r²SCAN gives Gd_Nb in B-niobia in C2/c a displacement of the Gd atom from the lattice site (charge 0) of 0.04 Å.